- cubic PRhRu (F-43m, No. 216): MS1 mean atomic volume 13.9 Å³/atom
- orthorhombic Cu2LiS3SeTa (Ima2, No. 46): r²SCAN mean atomic volume 23.3 Å³/atom
- C7H5NS5 (P-1), -1% uniaxial strain along [100]: r2SCAN+D3(BJ) computed Eg (direct) 1.353 eV
- cubic Hf4S (Pm-3m, No. 221): GGA-PBEsol enthalpy of formation -0.44 eV/atom
- trigonal Al4CuNi (P3m1, No. 156), -2% biaxial strain in the (10-10) plane: r²SCAN (remark: doubtful) E_strain 8.037 meV/atom
- scheelite-type CaO4W, +4.5% shear strain between [110] and [001]: HSE computed VBM–CBM gap 5.58 eV
- In2Ga2Sn3 (P-1): GGA-PBEsol lattice constant a 4.149 angstrom, b 6.818 angstrom, cell length c 7.177 angstrom, mass per unit volume 6.935 g/cm³, mean nearest-neighbour (NN) spacing 2.910 angstrom
- tetragonal Ag6GaHg (P4/mmm, No. 123): PET-MAD-S 1.6 (machine-learned potential) bulk modulus B0 81 GPa
- Ne (Im-3m), at 1.5 GPa: HSE06+D3 (remark: doubtful: two programs disagree under rVV10) mean atomic volume 15.7 Å³/atom
- tetragonal Cu3NiV12 (I4/mmm, No. 139), on the lattice of Ti12Cu3Ni: r²SCAN density of states N(E) averaged over approximately EF ± 0.4 eV 1.539 states/eV per atom
- triclinic C50H48N6Se2 (P-1, No. 2): rVV10 (remark: without LO-TO splitting) highest-frequency Γ mode without LO–TO splitting 3172 cm⁻¹
- orthorhombic Co2IrRu3W2 (Pmm2, No. 25): r²SCAN enthalpy of formation -0.02 eV/atom